A (110)-cut slab of InP (around 8 Å in thickness) was studied in r²SCAN+D3(BJ), where its ionization energy equals 5.45 eV.

The (11-20) surface plane of Sn2AuPd2 [P3m1] (d_slab = 4.4 Å) was studied in DFT (PBEsol), where its work function equals 4.63 eV.

The (010) surface plane of AlBN2 [Cm] (d_slab = 6.8 Å) was studied in HSE06@PBE, where its electron affinity equals 2.37 eV.

Within HSE06@PBE, the (11-20) surface of InGaAl2N4 [P3m1] (6.5 Å film) is found to have a calculated band gap of 2.51 eV.

The (101) surface plane of CuAl2-type Sn2Fe (d_slab = 4.1 Å) was studied in DFT (PBEsol) (remark: not the ground state), where its density of states within about 0.2 eV of the Fermi level equals 0.657 states/eV per atom, its spin polarisation near the Fermi level equals 0.44 % and its largest spin moment on one atom equals 2.215 μB.

Within optB88-vdW, GaInSc4Y6N12 [C2/m] (remark: doubtful: it includes the strain energy of another functional's geometry) is found to have an energy of formation of -1.85 eV/atom.

Within DFT (PBE), WTeO6 [P21] is found to have a volume of 13.6 Å³/atom.

The (010) surface plane of Ga2Al2P2AsSb [Cm] (d_slab = 8.0 Å) was studied in DFT (PBEsol), where its ionization energy equals 5.19 eV.